According to DFT (LDA), a (101) slab of Pt3Mg5 (space group #140) (9.4-Å-thick slab) (remark: doubtful: it includes the strain energy of another functional's geometry) has a surface energy of 1.4 J/m2.
According to hybrid DFT (HSE06), a (100) slab of MgCaSi2P4 (space group #82) (12.6-Å-thick slab) (remark: doubtful: it includes the strain energy of another functional's geometry) has a surface energy of 0.8 J/m2.
At the EAM (force field) level, a (110) slab of Ag2Au3 (space group #139) (8.1-Å-thick slab) shows a surface energy of 1.0 J/m2.
According to r2SCAN+SOC, a (100) slab of ordered Ga0.4Al0.6P0.6Sb0.4 (space group #44) (8.1-Å-thick slab) (remark: doubtful: it includes the strain energy of another functional's geometry) has a surface energy of 0.7 J/m2.
According to DFT (LDA), a (100) slab of Ni5ZrB2 (space group #71) (5.1-Å-thick slab) (remark: doubtful: it includes the strain energy of another functional's geometry) has a surface energy of 3.1 J/m2.
At the DFT (r2SCAN) level, a (100) slab of Co2La2Mg3 (space group #12) (14.9-Å-thick slab) shows a surface energy of 0.7 J/m2.
According to hybrid DFT (HSE06), a (101) slab of Mo4VGeSi2 (space group #140) (4.3-Å-thick slab) (remark: doubtful: it includes the strain energy of another functional's geometry) has a surface energy of 2.1 J/m2.
At the DFT (r2SCAN) level, a (11-20) slab of TiPo (space group #194) (9.3-Å-thick slab) shows a surface energy of 0.6 J/m2.
At the MS1 level, a (11-20) slab of GaRbPH (space group #156) (3.9-Å-thick slab) (remark: doubtful: it includes the strain energy of another functional's geometry) shows a surface energy of 0.3 J/m2.
At the DFT (r2SCAN) level, a (100) slab of BaHAt (space group #129) (14.2-Å-thick slab) shows a surface energy of 0.4 J/m2.
At the DFT (LDA) level, a (11-20) slab of delta-Al3Pd2 (space group #164) (4.2-Å-thick slab) (remark: doubtful: it includes the strain energy of another functional's geometry) shows a surface energy of 1.6 J/m2.
According to HSEsol, the (101) surface of Mg4NbPd5 (space group P4/mmm) (8.7 Å film) (remark: doubtful: it includes the strain energy of another functional's geometry) has a surface energy of 1.7 J/m2.
According to DFT-PBEsol, a (100) slab of TaSi2C3 (space group #119) (6.3-Å-thick slab) has a surface energy of 1.9 J/m2.
According to HISS, a (001) slab of Ag2BaGeS4 (space group #23) (11.9-Å-thick slab) (remark: doubtful: it includes the strain energy of another functional's geometry) has a surface energy of 0.3 J/m2.
According to DFT-PBEsol, a (100) slab of BiSnAg2Au2 (space group #107) (4.1-Å-thick slab) has a surface energy of 0.8 J/m2.
According to SG4, a (11-20) slab of In2Au4MgCa (space group #166) (11.9-Å-thick slab) (remark: doubtful: it includes the strain energy of another functional's geometry) has a surface energy of 0.9 J/m2.
At the OFR2 level, a (100) slab of MnV10 (space group #12) (20.6-Å-thick slab) (remark: doubtful: it includes the strain energy of another functional's geometry) shows a surface energy of 3.0 J/m2.
According to MS1, the (001) surface of Ag2TeO3 (space group P21/c) (7.2 Å film) (remark: doubtful: it includes the strain energy of another functional's geometry) has a surface energy of 0.2 J/m2.
At the DFT (r2SCAN) level, a (11-20) slab of Zn6Ir2Mg (space group #166) (7.3-Å-thick slab) shows a surface energy of 1.2 J/m2.
At the DFT-PBEsol level, a (010) slab of PtCaSi (space group #62) (8.7-Å-thick slab) shows a surface energy of 1.2 J/m2.
At the DFT-PBEsol level, the (11-20) surface of MgGeSb2 (space group P3m1) (6.6 Å film) shows a surface energy of 0.3 J/m2.
According to r2SCAN+SOC, the (001) surface of Mg8PdAu2 (space group Immm) (18.7 Å film) (remark: doubtful: it includes the strain energy of another functional's geometry) has a surface energy of 1.0 J/m2.
At the vdW-DF3-opt2 level, a (100) slab of ordered Cd0.2Hg0.4Zn0.4Te (space group #119) (4.5-Å-thick slab) (remark: doubtful: it includes the strain energy of another functional's geometry) shows a surface energy of 0.3 J/m2.
According to hybrid DFT (HSE06), a (0001) slab of Ga2Mg (space group #194) (6.8-Å-thick slab) (remark: doubtful: it includes the strain energy of another functional's geometry) has a surface energy of 1.3 J/m2.